Relaxed structures from a DFT study of Mg on In's site in InAlP2 (P-4m2)

They can include metastable forms and reference structures, such as a clean host or a free molecule. Learned potentials proposed many of the starting structures, and made any amorphous part.

A periodic cell (Al12In11MgP24, charge -1), relaxed in r2SCAN:
48
Lattice="-4.0164 -8.0328 -5.6938 4.0164 -8.0328 5.6938 -8.0328 4.0164 5.6938" pbc="T T T"
Al -2.037 -10.053 -2.852
Al -5.996 -6.015 -2.862
Al -2.036 -6.012 -2.855
P -1.997 -12.063 -1.557
P -6.027 -8.03 -1.558
P -2.006 -8.031 -1.559
P -2.003 -4.009 -1.551
P -6.033 -4.013 -1.549
In 0.005 -12.091 0.018
In -4.015 -8.031 -0.009
In -0.004 -8.033 0.001
In -8.074 -4.013 -0.028
In -4.015 -4.003 -0.004
In 0.002 -3.974 0.019
P 0.002 -14.091 1.545
P -4.012 -10.04 1.543
P 0.004 -10.049 1.54
P -8.046 -6.017 1.549
P -4.02 -6.021 1.549
P -0.002 -6.015 1.54
P 0 -1.975 1.549
P -8.042 -2.012 1.551
P -4.011 -1.998 1.555
Al -6.02 -10.071 2.848
Al -2.002 -10.044 2.84
Al -6.035 -6.03 2.841
Al -2.005 -6.028 2.842
Al -6.028 -2.002 2.839
Al -1.98 -2.014 2.838
Al 2.004 -10.019 2.856
Al 1.999 -6.054 2.855
P -6.064 -12.051 4.136
P -6.026 -8.042 4.129
P -2.003 -8.036 4.137
P 2.049 -8.037 4.139
P -6.026 -4.017 4.133
P -2.009 -4.022 4.141
P -6.027 0.007 4.133
In -4.015 -8.037 5.689
In 0.044 -8.034 5.664
In -4.016 -4.019 5.696
In 0.012 -4.027 5.69
In -4.017 0.004 5.69
Mg -8.03 4.014 5.695
P -4.017 -6.029 7.241
P 0.011 -6.035 7.239
P -4.022 -2.005 7.24
Al -1.996 -6 8.54

A periodic cell (Al12In11MgP24, charge +1), relaxed in r2SCAN:
48
Lattice="-4.0164 -8.0328 -5.6938 4.0164 -8.0328 5.6938 -8.0328 4.0164 5.6938" pbc="T T T"
P -4.02 -6.83 -3.952
P -4.047 -9.222 -3.931
Al -2.016 -9.87 -2.772
Al -6.042 -6.149 -2.78
P -2.096 -12.021 -1.64
P -5.985 -4.069 -1.585
P -2.097 -4.053 -1.648
P -1.935 -8.008 -1.351
P -6.134 -8.007 -1.347
In -4.018 -12.055 0.024
In -8.012 -4.039 -0.035
In -4.03 -4.009 0.03
In -4.03 -8.007 0.058
In -8.127 -8.003 0.15
P -0.003 -10.138 1.549
P -3.992 -10.042 1.541
P -8.022 -2.037 1.545
P -8.07 -5.966 1.619
P -4.037 -5.999 1.592
P -0.026 -5.936 1.565
P -4.003 -1.987 1.56
Al -5.989 -10.082 2.811
Al -6.018 -2.017 2.842
Al -2.018 -10.075 2.853
Al -6.042 -6.001 2.874
Al -2.039 -5.996 2.873
Al -10.005 -2.159 2.876
Al -2.051 -1.858 2.941
P -5.928 -12.072 4.047
P 1.905 -8.064 3.996
P -5.978 -8.071 4.112
P -2.007 -8.044 4.115
P -1.969 -3.957 4.113
P -5.982 0.032 4.119
P -6.005 -4.002 4.173
In -8.065 -7.879 5.446
In -8.074 -0.184 5.439
In -3.988 -8.056 5.7
In 0.014 -8.059 5.65
In -3.972 -3.994 5.677
In -7.946 -4.015 5.79
P 0.06 -6.066 7.199
P -3.973 -6.029 7.207
P -4.021 -2.025 7.275
Al -5.998 -6.048 8.463
Al -1.944 -6.008 8.475
Al -6.038 -2.019 8.506
Mg -4.027 -4.037 10.904

A periodic cell (Al12In11MgP24, atomic moments summing to 0.5 μB), relaxed in r2SCAN:
48
Lattice="-4.0164 -8.0328 -5.6938 4.0164 -8.0328 5.6938 -8.0328 4.0164 5.6938" pbc="T T T"
Al -6.029 -6.021 -2.84
P -2.008 -12.062 -1.56
P -2.016 -3.994 -1.551
P -6.032 -8.025 -1.541
P -2.006 -8.022 -1.542
P -6.032 -4.01 -1.548
In -8.042 -8.024 0.007
In -4.019 -8.025 0.001
In -8.071 -4.007 -0.023
In -4.024 -4.002 0.001
P 0.001 -10.055 1.547
P -4.013 -10.041 1.537
P -4.021 -6.013 1.549
P 0 -5.999 1.548
P -8.035 -2.004 1.55
P 0.001 -14.082 1.588
P -8.035 -6.011 1.551
P -4.018 -1.992 1.551
P 0 -1.971 1.594
Al -6.016 -10.068 2.844
Al -2.014 -10.046 2.839
Al -6.031 -6.024 2.844
Al -2.014 -6.021 2.842
Al -6.029 -1.997 2.842
Al -10.032 -6.017 2.855
Al -10.034 -1.996 2.853
Al -2.015 -2 2.858
P -6.052 -12.047 4.136
P -6.015 -8.042 4.126
P -2.002 -8.034 4.128
P 2.032 -8.031 4.135
P -6.016 -4.011 4.132
P -2.008 -4.018 4.141
P -6.021 0.017 4.129
In -8.025 -8.076 5.668
In -4.01 -8.03 5.689
In 0.03 -8.032 5.66
In -8.022 -4.011 5.678
In -4.015 -4.014 5.698
In 0.005 -4.023 5.69
In -8.029 0.057 5.671
P -4.011 -6.025 7.239
P 0.009 -6.034 7.233
P -4.013 -2.001 7.239
Al -6.018 -5.998 8.535
Al -1.996 -5.993 8.535
Al -6.018 -2.032 8.535
Mg -4.015 -4.01 11.339

A periodic cell (Al24In23MgP48, charge -1), relaxed in r2SCAN:
96
Lattice="0 8.0328 11.3876 8.0328 -12.0491 0 8.0328 12.0491 0" pbc="T T T"
In 8.034 -8.075 0.029
In 4.008 -4.009 0.003
In 8.034 -4.019 0.008
In 12.058 -4.009 0.003
Mg 0.001 0.001 0.007
In 4.009 4.007 0.001
In 8.034 4.019 0.002
In 12.057 4.007 0
In 8.034 8.075 0.031
P 4.017 6.022 1.548
P 8.033 6.025 1.548
P 12.048 6.022 1.548
P 8.034 -10.078 1.551
P 8.032 -6.03 1.55
P 4.005 -2 1.551
P 8.032 -2.006 1.556
P 12.058 -2.001 1.551
P 4.007 1.999 1.551
P 8.032 2.006 1.551
P 12.058 1.999 1.551
P 8.032 10.079 1.551
Al 6.023 -6.024 2.85
Al 10.04 -6.024 2.849
Al 6.013 -2.006 2.844
Al 10.049 -2.007 2.844
Al 1.978 2.015 2.84
Al 6.016 2.005 2.84
Al 10.047 2.005 2.84
Al 14.086 2.015 2.838
Al 6.025 6.022 2.848
Al 10.038 6.022 2.848
Al 6.052 10.033 2.84
Al 10.009 10.034 2.84
P 6.026 -4.013 4.144
P 10.042 -4.014 4.144
P 2.01 0.001 4.141
P 6.026 0.001 4.143
P 10.041 0.002 4.142
P 14.058 0.001 4.14
P 2.016 4.02 4.148
P 6.027 4.01 4.143
P 10.042 4.011 4.142
P 14.053 4.02 4.148
P 6.018 8.025 4.149
P 10.048 8.026 4.148
In 8.034 -8.027 5.693
In 8.034 -4.018 5.702
In 4.009 -0.001 5.692
In 8.034 -0.004 5.697
In 12.058 0 5.69
In 4.019 4.02 5.698
In 8.034 4.018 5.696
In 12.049 4.02 5.697
In 4.016 8.029 5.704
In 8.033 8.031 5.691
In 12.05 8.03 5.702
In 8.033 12.048 5.689
P 8.032 -6.029 7.245
P 8.032 -2.006 7.243
P 4.019 2.007 7.246
P 8.032 2.01 7.247
P 12.046 2.007 7.245
P 4.018 6.018 7.249
P 8.032 6.025 7.249
P 12.046 6.02 7.247
P 4.016 10.046 7.241
P 8.032 10.039 7.245
P 12.049 10.044 7.241
P 8.032 14.055 7.244
Al 6.023 2.001 8.55
Al 10.039 2.001 8.549
Al 6.021 6.028 8.547
Al 10.041 6.028 8.547
Al 6.021 10.037 8.54
Al 10.042 10.037 8.54
Al 6.023 14.064 8.545
Al 10.039 14.064 8.545
Al 6.019 -2.038 8.552
Al 10.043 -2.036 8.551
Al 2.009 6.051 8.554
Al 14.053 6.051 8.554
P 6.034 -0.009 9.837
P 10.034 -0.008 9.836
P 2.002 4.021 9.838
P 6.026 4.015 9.841
P 10.041 4.015 9.84
P 14.066 4.022 9.838
P 1.963 8.033 9.836
P 6.021 8.034 9.844
P 10.046 8.034 9.845
P 14.105 8.031 9.837
P 6.025 12.049 9.836
P 10.042 12.049 9.835
In 3.968 8.033 11.359
In 8.033 8.032 11.385
In 12.098 8.033 11.359

A periodic cell (Al24In23MgP48, atomic moments summing to 0.6 μB), relaxed in r2SCAN:
96
Lattice="0 8.0328 11.3876 8.0328 -12.0491 0 8.0328 12.0491 0" pbc="T T T"
In 8.037 -8.085 0.012
In 8.036 -4.024 0
In 8.036 8.086 0.014
P 8.036 -6.042 1.546
P 4.011 -2.002 1.549
P 12.06 -2.003 1.55
P 4.012 2 1.55
P 8.035 2.007 1.544
P 12.059 2 1.548
P 4.02 6.022 1.546
P 8.035 6.035 1.541
P 12.052 6.021 1.546
P 8.035 -10.082 1.556
P 8.034 -2.007 1.553
P 8.034 10.081 1.556
Al 6.025 -6.028 2.842
Al 10.043 -6.027 2.842
Al 6.016 -2.007 2.84
Al 10.05 -2.009 2.839
Al 1.986 2.012 2.836
Al 6.02 2.008 2.835
Al 10.048 2.006 2.833
Al 14.082 2.011 2.835
Al 6.028 6.025 2.84
Al 10.041 6.024 2.839
Al 6.048 10.039 2.837
Al 10.019 10.041 2.837
P 6.024 -4.017 4.139
P 10.048 -4.017 4.139
P 2.013 0.003 4.143
P 6.028 0.002 4.139
P 10.041 0.001 4.138
P 14.061 0.001 4.142
P 2.018 4.02 4.145
P 6.028 4.013 4.139
P 10.045 4.011 4.137
P 14.056 4.018 4.145
P 6.025 8.027 4.143
P 10.048 8.027 4.14
In 8.036 -8.025 5.686
In 8.036 -4.02 5.687
In 4.014 -0.002 5.689
In 8.034 -0.005 5.689
In 12.056 -0.001 5.684
In 4.021 4.019 5.691
In 8.037 4.019 5.686
In 12.05 4.018 5.689
In 4.022 8.032 5.693
In 8.037 8.03 5.683
In 12.049 8.031 5.692
In 8.037 12.049 5.686
P 8.034 -6.025 7.244
P 8.035 -2.011 7.239
P 4.023 2.005 7.246
P 8.035 2.009 7.245
P 12.048 2.005 7.244
P 4.021 6.021 7.244
P 8.033 6.022 7.247
P 12.047 6.02 7.243
P 4.018 10.046 7.24
P 8.034 10.036 7.243
P 12.052 10.04 7.241
P 8.035 14.06 7.245
Al 6.022 -2.039 8.545
Al 10.046 -2.037 8.544
Al 6.027 2.002 8.545
Al 10.042 2.003 8.542
Al 6.023 6.029 8.543
Al 10.042 6.029 8.54
Al 2.013 6.051 8.547
Al 14.053 6.052 8.546
Al 6.023 10.038 8.537
Al 10.043 10.037 8.535
Al 6.025 14.066 8.541
Al 10.043 14.066 8.541
P 6.035 -0.012 9.835
P 10.04 -0.009 9.833
P 2.007 4.024 9.836
P 6.031 4.014 9.838
P 10.041 4.015 9.837
P 14.065 4.025 9.837
P 1.968 8.033 9.834
P 6.021 8.035 9.841
P 10.051 8.034 9.839
P 14.106 8.031 9.835
P 10.046 12.05 9.831
P 6.026 12.051 9.833
Mg 8.036 -4.016 11.373
In 4.014 4.023 11.385
In 12.056 4.023 11.384
In 3.973 8.034 11.354
In 8.036 8.032 11.373
In 12.098 8.032 11.353
In 4.014 12.041 11.382
In 12.057 12.041 11.381
In 8.036 12.057 11.377

A periodic cell (Al12In11MgP24, charge +1), relaxed in HSE06 with forces of up to 0.11 eV/Å left:
48
Lattice="-4.0164 -8.0328 -5.6938 4.0164 -8.0328 5.6938 -8.0328 4.0164 5.6938" pbc="T T T"
P -4.046 -9.214 -3.922
P -4.02 -6.835 -3.946
Al -2.019 -9.867 -2.77
Al -6.038 -6.15 -2.777
P -2.111 -12.019 -1.635
P -5.977 -4.068 -1.579
P -2.112 -4.056 -1.647
P -6.142 -8.01 -1.346
P -1.921 -8.006 -1.346
In -4.023 -12.054 0.034
In -4.029 -8.004 0.045
In -8.01 -4.033 -0.038
In -4.03 -4.012 0.034
In -8.126 -8.003 0.158
P -3.992 -10.03 1.532
P -8.025 -2.043 1.545
P -0.003 -10.147 1.551
P -8.073 -5.955 1.615
P -4.036 -6.005 1.582
P -0.022 -5.926 1.564
P -4.001 -1.989 1.556
Al -5.988 -10.083 2.809
Al -6.015 -2.017 2.839
Al -2.022 -10.074 2.855
Al -6.04 -6 2.869
Al -2.039 -5.995 2.871
Al -10.01 -2.161 2.875
Al -2.049 -1.86 2.94
P -5.929 -12.072 4.05
P 1.901 -8.064 4.001
P -5.969 -8.07 4.114
P -2.01 -8.043 4.121
P -1.962 -3.957 4.116
P -5.973 0.032 4.122
P -6.01 -4.002 4.175
In -8.067 -7.86 5.426
In -8.077 -0.207 5.414
In -3.986 -8.057 5.708
In 0.012 -8.059 5.654
In -3.97 -3.999 5.671
In -7.939 -4.015 5.805
P 0.061 -6.072 7.203
P -3.977 -6.025 7.199
P -4.019 -2.036 7.268
Al -5.996 -6.048 8.466
Al -1.949 -6.008 8.472
Al -6.033 -2.019 8.508
Mg -4.029 -4.038 10.908

A periodic cell (Al12In11MgP24, net moment 1 μB), relaxed in HSE06:
48
Lattice="-4.0164 -8.0328 -5.6938 4.0164 -8.0328 5.6938 -8.0328 4.0164 5.6938" pbc="T T T"
Al -6.038 -6.016 -2.834
P -2.013 -12.066 -1.555
P -6.033 -8.023 -1.538
P -2.006 -8.025 -1.542
P -6.027 -4.007 -1.54
P -2.018 -3.988 -1.548
In -4.011 -12.053 0.005
In -8.04 -8.026 0.009
In -4.018 -8.025 0
In -8.069 -4.007 -0.026
In -4.022 -4.003 0.007
P -0.002 -10.067 1.538
P -4.011 -10.033 1.532
P -8.033 -6.009 1.543
P -4.02 -6.018 1.544
P -0.004 -5.988 1.54
P -8.032 -2.006 1.542
P -4.019 -1.991 1.543
P 0.003 -14.087 1.599
P -0.002 -1.97 1.602
Al -6.013 -10.068 2.843
Al -2.017 -10.044 2.843
Al -6.029 -6.022 2.844
Al -2.017 -6.02 2.847
Al -6.027 -1.998 2.842
Al -10.024 -6.021 2.859
Al -10.023 -1.995 2.859
Al -2.025 -2.001 2.866
P -6.048 -12.048 4.135
P -6.015 -8.041 4.129
P -2.007 -8.033 4.137
P 2.031 -8.031 4.133
P -6.019 -4.01 4.141
P -6.016 0.018 4.132
P -2.006 -4.019 4.151
In -8.026 -8.085 5.659
In -4.013 -8.029 5.691
In 0.03 -8.032 5.658
In -8.026 -4.012 5.68
In -4.015 -4.014 5.699
In -8.029 0.061 5.66
P -4.011 -6.024 7.234
P 0.008 -6.038 7.224
P -4.011 -2.004 7.236
Al -6.019 -5.996 8.532
Al -1.993 -5.993 8.532
Al -6.019 -2.032 8.532
Mg -4.014 -4.01 11.325

A periodic cell (Al12In11MgP24, charge -1), relaxed in HSE06:
48
Lattice="-4.0164 -8.0328 -5.6938 4.0164 -8.0328 5.6938 -8.0328 4.0164 5.6938" pbc="T T T"
Al -2.034 -10.059 -2.854
Al -5.995 -6.012 -2.857
Al -2.033 -6.007 -2.85
P -1.992 -12.067 -1.552
P -6.028 -8.031 -1.553
P -2.003 -8.034 -1.563
P -6.033 -4.01 -1.539
P -1.993 -4 -1.547
In 0.001 -12.096 0.023
In -4.01 -8.028 -0.014
In -0.007 -8.033 0
Mg -12.046 -4.016 0.002
In -8.076 -4.011 -0.027
In -4.009 -4.006 -0.008
In 0 -3.971 0.027
P 0.005 -14.094 1.549
P -0.004 -10.051 1.531
P -4.013 -10.037 1.531
P -8.042 -6.018 1.543
P -4.02 -6.02 1.543
P -0.005 -6.017 1.533
P -8.042 -2.01 1.546
P -4.012 -2.002 1.546
P 0 -1.97 1.55
Al -6.016 -10.071 2.849
Al -2.006 -10.044 2.841
Al 1.998 -10.015 2.85
Al 1.999 -6.054 2.849
Al -6.033 -6.029 2.844
Al -2.006 -6.027 2.845
Al -6.027 -2.001 2.84
Al -1.983 -2.017 2.839
P -6.064 -12.052 4.137
P -6.034 -8.042 4.137
P -2.005 -8.036 4.144
P 2.051 -8.035 4.138
P -6.028 -4.015 4.141
P -6.036 0.008 4.139
P -2.013 -4.022 4.152
In -4.02 -8.036 5.688
In 0.047 -8.036 5.66
In -4.02 -4.022 5.701
In 0.015 -4.028 5.689
In -4.022 0.004 5.688
P -4.016 -6.033 7.241
P 0.016 -6.04 7.232
P -4.017 -2.004 7.235
Al -1.991 -6 8.539

A periodic cell (Al12In11MgP24, charge +1), relaxed in DD-RSH-CAM:
48
Lattice="-4.0164 -8.0328 -5.6938 4.0164 -8.0328 5.6938 -8.0328 4.0164 5.6938" pbc="T T T"
P -4.021 -6.837 -3.951
P -4.047 -9.217 -3.929
Al -2.022 -9.867 -2.772
Al -6.035 -6.15 -2.779
P -2.112 -4.057 -1.653
P -2.112 -12.018 -1.641
P -5.976 -4.069 -1.586
P -6.144 -8.01 -1.352
P -1.919 -8.005 -1.352
In -4.022 -12.054 0.035
In -4.029 -8.003 0.043
In -8.01 -4.033 -0.04
In -4.028 -4.012 0.034
In -8.129 -8.003 0.16
P -3.993 -10.029 1.538
P -8.026 -2.044 1.55
P -0.003 -10.155 1.556
P -8.074 -5.953 1.622
P -4.037 -6.005 1.588
P -0.021 -5.919 1.569
P -4 -1.989 1.562
Al -5.989 -10.084 2.812
Al -6.016 -2.016 2.84
Al -2.021 -10.074 2.855
Al -6.041 -6.001 2.87
Al -2.039 -5.995 2.87
Al -10.013 -2.161 2.872
Al -2.047 -1.859 2.937
P -5.935 -12.073 4.048
P 1.906 -8.064 3.998
P -5.97 -8.071 4.11
P -2.009 -8.042 4.115
P -1.958 -3.955 4.108
P -5.974 0.033 4.117
P -6.01 -4.001 4.169
In -8.069 -7.881 5.436
In -8.079 -0.181 5.426
In -3.986 -8.057 5.708
In 0.014 -8.059 5.654
In -3.968 -3.998 5.668
In -7.938 -4.016 5.81
P 0.061 -6.072 7.209
P -3.976 -6.024 7.204
P -4.019 -2.038 7.274
Al -5.994 -6.049 8.466
Al -1.949 -6.008 8.474
Al -6.033 -2.019 8.51
Mg -4.03 -4.038 10.906

A periodic cell (Al12In11MgP24, net moment 1 μB), relaxed in DD-RSH-CAM:
48
Lattice="-4.0164 -8.0328 -5.6938 4.0164 -8.0328 5.6938 -8.0328 4.0164 5.6938" pbc="T T T"
Al -6.037 -6.017 -2.835
P -2.013 -12.066 -1.562
P -2.019 -3.989 -1.555
P -6.032 -8.023 -1.544
P -2.006 -8.025 -1.548
P -6.028 -4.008 -1.546
In -4.011 -12.053 0.005
In -8.04 -8.026 0.009
In -4.018 -8.025 0
In -8.072 -4.007 -0.027
In -4.022 -4.004 0.006
P -0.001 -10.069 1.544
P -4.013 -10.034 1.538
P -8.033 -6.008 1.548
P -4.02 -6.019 1.549
P -0.003 -5.987 1.546
P -8.032 -2.007 1.547
P -4.019 -1.991 1.548
P 0.003 -14.094 1.601
P -0.002 -1.963 1.603
Al -6.014 -10.069 2.845
Al -2.016 -10.044 2.843
Al -6.029 -6.022 2.844
Al -2.017 -6.02 2.847
Al -6.027 -1.998 2.842
Al -10.025 -6.02 2.858
Al -10.024 -1.996 2.858
Al -2.024 -2 2.864
P -6.057 -12.048 4.134
P -6.015 -8.041 4.123
P -2.006 -8.033 4.132
P 2.04 -8.031 4.132
P -6.019 -4.01 4.135
P -2.006 -4.018 4.144
P -6.016 0.018 4.126
In -8.027 -8.088 5.659
In -4.013 -8.029 5.691
In 0.034 -8.032 5.657
In -8.026 -4.012 5.68
In -4.015 -4.014 5.699
In -8.029 0.064 5.66
P -4.011 -6.024 7.241
P 0.007 -6.039 7.23
P -4.011 -2.004 7.242
Al -6.019 -5.995 8.534
Al -1.994 -5.992 8.534
Al -6.018 -2.033 8.534
Mg -4.014 -4.01 11.327

A periodic cell (Al12In11MgP24, charge -1), relaxed in DD-RSH-CAM:
48
Lattice="-4.0164 -8.0328 -5.6938 4.0164 -8.0328 5.6938 -8.0328 4.0164 5.6938" pbc="T T T"
Al -2.036 -10.059 -2.855
Al -5.994 -6.013 -2.858
Al -2.034 -6.008 -2.851
P -1.991 -12.067 -1.558
P -6.027 -8.031 -1.56
P -2.003 -8.034 -1.57
P -1.992 -4 -1.553
P -6.034 -4.011 -1.545
In 0.001 -12.099 0.024
In -4.01 -8.029 -0.014
In -0.008 -8.033 0
Mg -12.046 -4.016 0.002
In -8.079 -4.011 -0.028
In -4.009 -4.006 -0.009
In 0 -3.968 0.027
P 0.004 -14.103 1.549
P -0.003 -10.052 1.536
P -4.014 -10.037 1.538
P -8.043 -6.017 1.548
P -4.021 -6.021 1.549
P -0.004 -6.016 1.539
P -8.042 -2.011 1.552
P -4.012 -2.002 1.552
P -0.001 -1.962 1.55
Al -2.005 -10.044 2.841
Al -6.034 -6.029 2.844
Al -2.006 -6.027 2.845
Al -6.027 -2 2.84
Al -1.981 -2.016 2.837
Al -6.017 -10.072 2.851
Al 1.999 -10.014 2.852
Al 2 -6.056 2.851
P -6.072 -12.052 4.137
P -6.034 -8.042 4.131
P -2.004 -8.036 4.139
P 2.06 -8.035 4.137
P -6.028 -4.015 4.135
P -2.013 -4.021 4.146
P -6.037 0.009 4.133
In -4.02 -8.036 5.688
In 0.05 -8.036 5.66
In -4.019 -4.022 5.7
In 0.015 -4.028 5.689
In -4.021 0.003 5.688
P -4.016 -6.033 7.248
P 0.015 -6.04 7.238
P -4.017 -2.005 7.242
Al -1.992 -5.999 8.541
